Computed values

Task: estimate the PBEsol result for fcc iridium (at 20 GPa).
Answer: electronic density of states near the Fermi level (within about 0.2 eV) 0.827 states/eV per atom and mean Fermi velocity ⟨vF⟩ 8.543 10⁵ m/s

Task: estimate the rSCAN result for CoSi in F-43m.
Answer: electronic density of states near the Fermi level (within about 0.2 eV) 0.465 states/eV per atom, mean Fermi velocity ⟨vF⟩ 6.014 10⁵ m/s and energy relative to the P213 phase 1018 meV atom⁻¹

Q: What does LDA give for rock-salt silicon carbide?
A: The electronic density of states near the Fermi level (within about 0.2 eV) is 0.153 states/eV per atom and the mean Fermi velocity ⟨vF⟩ is 5.110 10⁵ m/s.

Q: What does PBEsol give for ordered Si₀.₅Sn₀.₅ in #6 (remark: doubtful)?
A: The electronic density of states near the Fermi level (within about 0.2 eV) is 0.071 states/eV per atom.

Task: estimate the PBEsol result for MnVAsPb in P3m1.
Answer: electronic density of states near the Fermi level (within about 0.2 eV) 0.742 states/eV per atom, mean Fermi velocity ⟨vF⟩ 1.841 10⁵ m/s, spin polarisation of the electronic states near the Fermi level -38.00 % and largest atomic spin magnetic moment 2.733 μ_B

Task: estimate the PBEsol result for MgAg in Pm-3m.
Answer: electronic density of states near the Fermi level (within about 0.2 eV) 0.266 states/eV per atom and mean Fermi velocity ⟨vF⟩ 13.36 10⁵ m/s

Q: What does vdW-DF-C09 give for RuCuAl2 in Cmme (+1.2% uniaxial strain along [100])?
A: The electronic density of states near the Fermi level (within about 0.2 eV) is 0.501 states/eV per atom, the elastic strain energy is 1.998 meV atom⁻¹ and the axial stress under uniaxial loading (tensile positive) is 3.534 GPa.

Task: estimate the PBE result for Na₂Ti₂Sb₂O in #139.
Answer: electronic density of states near the Fermi level (within about 0.2 eV) 0.534 states/eV per atom, spin polarisation of the electronic states near the Fermi level -15.19 % and largest atomic spin magnetic moment 0.135 μ_B

Task: estimate the PBEsol result for Ru₅Cu₃ in #229 (at 6 GPa).
Answer: electronic density of states near the Fermi level (within about 0.2 eV) 1.476 states/eV per atom, spin polarisation of the electronic states near the Fermi level 48.10 % and largest atomic spin magnetic moment 1.134 μ_B

Task: estimate the LDA+SOC result for NaAs in #123 (remark: doubtful).
Answer: electronic density of states near the Fermi level (within about 0.2 eV) 0.295 states/eV per atom

Task: estimate the PBEsol result for Cu2Cd2N in P4/mmm (at 1.5 GPa).
Answer: electronic density of states near the Fermi level (within about 0.2 eV) 0.360 states/eV per atom

Q: What does PBEsol give for LaZn3Si2 in P6/mmm?
A: The electronic density of states near the Fermi level (within about 0.2 eV) is 0.457 states/eV per atom.

Task: estimate the LDA result for ordered ReS₁.₅Te₀.₅ in #156.
Answer: electronic density of states near the Fermi level (within about 0.2 eV) 0.805 states/eV per atom and largest atomic spin magnetic moment 0.000 μ_B

Task: estimate the PBEsol result for Hg₃Sb in #47.
Answer: electronic density of states near the Fermi level (within about 0.2 eV) 0.382 states/eV per atom and mean Fermi velocity ⟨vF⟩ 10.87 10⁵ m/s

Q: What does PBE give for cubic bismuth ferrite?
A: The electronic density of states near the Fermi level (within about 0.2 eV) is 0.545 states/eV per atom, the spin polarisation of the electronic states near the Fermi level is -64.64 % and the largest atomic spin magnetic moment is 2.404 μ_B.
As measured, BiFeO3 (R3c) has an ordered moment of 3.8 μB (for Fe, approximate).

Task: estimate the TPSS result for ordered Ta₀.₅Nb₀.₅N in #187 (+3% uniaxial strain along [11-20]).
Answer: electronic density of states near the Fermi level (within about 0.2 eV) 0.065 states/eV per atom

Q: What does SCAN give for InVP₂Br₂ in #187 (+0.5% biaxial strain in the (0001) plane)?
A: The electronic density of states near the Fermi level (within about 0.2 eV) is 0.539 states/eV per atom.

Task: estimate the PBEsol result for Cu₃Pb in #187.
Answer: electronic density of states near the Fermi level (within about 0.2 eV) 0.405 states/eV per atom

Task: estimate the optB88-vdW result for VCo₃Si₄ in #146.
Answer: electronic density of states near the Fermi level (within about 0.2 eV) 0.901 states/eV per atom

Q: What does r²SCAN give for a two-dimensional crystal of AlGaCdS₄ (on the lattice of AlGaMgS4)?
A: The electronic density of states near the Fermi level (within about 0.2 eV) is 0.244 states/eV per atom.

Q: What does PBEsol give for tetragonal Zr₂Fe (+1% uniaxial strain along [100])?
A: The electronic density of states near the Fermi level (within about 0.2 eV) is 1.017 states/eV per atom, the elastic strain energy is 0.426 meV atom⁻¹ and the axial stress under uniaxial loading (tensile positive) is 0.688 GPa.

Task: estimate the PBEsol result for ordered Sn₀.₅Ge₀.₂₅Si₀.₂₅ in #25 (-1.5% biaxial strain in the (001) plane) (remark: doubtful).
Answer: electronic density of states near the Fermi level (within about 0.2 eV) 0.068 states/eV per atom

Q: What does PBE give for PbGePBi in #160 (on the lattice of PbSnPBi)?
A: The electronic density of states near the Fermi level (within about 0.2 eV) is 0.389 states/eV per atom and the mean Fermi velocity ⟨vF⟩ is 6.806 10⁵ m/s.

Q: What does LDA give for WVN2 in P3m1 (+5.4% shear strain between [1-100] and [11-20])?
A: The electronic density of states near the Fermi level (within about 0.2 eV) is 0.808 states/eV per atom, the elastic strain energy is 8.268 meV atom⁻¹ and the shear stress is 4.282 GPa.